Computed values

| Crystal | Space group | Case | Functional | Remark | Formation enthalpy [eV atom⁻¹] |
|---|---|---|---|---|---|
| Fe₃Pt₁₂Cu | P4/mmm | - | DFT (PBEsol) | not the ground state | -0.17 |
| Pt2Cu2Mn | R-3m | - | DFT (PBEsol) | not the ground state | 0.07 |
| VSiP | P4/nmm | - | SCAN | - | -0.51 |
| ordered Ti₀.₅Zr₀.₅S₁.₇₅Se₀.₂₅ | P3m1 | - | PET-OMat-S+D3(BJ) (machine-learned potential) | - | -1.47 |
| Co₂Si₃ | P3̄m1 | - | RPA@PBEsol | doubtful: it includes the strain energy of another functional's geometry | -0.31 |
| Cs₂ScAgH₆ | Fm3̄m | - | r2SCAN meta-GGA | - | -0.18 |
| Rh₃Zn₂Bi | P3̄m1 | - | rSCAN | doubtful: it includes the strain energy of another functional's geometry | -0.27 |
| C₂₂H₁₂S₄ | P1̄ | - | HSE06+D3(BJ) | doubtful: the cell isn't fully relaxed | 0.04 |
| LiLa₂AgO₂S₂ | P4̄m2 | - | r2SCAN meta-GGA | - | -2.52 |
| Sn₂GeS₆ | R3̄ | - | optPBE-vdW | - | -0.43 |
| Ni₈N | Fm3̄m | ferromagnetic | DFT (PBEsol) | - | 0.01 |
| Ga₄Al₃PAs₆ | R3m | - | SevenNet-l3i5+D3(BJ) (machine-learned potential) | - | -0.39 |